DFT results

- AmOBr, Y<sub>Am</sub> defect in a sheet, dopant: Y, 25%: GGA-PBEsol (remark: doubtful) work function Φ 5.24 eV
- LaAg<sub>2</sub>Al<sub>2</sub> [P4/nmm], (100) slab, t<sub>film</sub> = 13.2 Å: r²SCAN+D3(BJ)-ATM work function Φ 3.80 eV
- Ba<sub>2</sub>AuCu [Amm2], (110) slab, t<sub>film</sub> = 9.7 Å: r²SCAN work function Φ 2.36 eV
- Ti<sub>2</sub>Ni<sub>3</sub>Cu<sub>3</sub> [R32], (10-10) slab, t<sub>film</sub> = 9.8 Å: GGA-PBEsol work function Φ 4.36 eV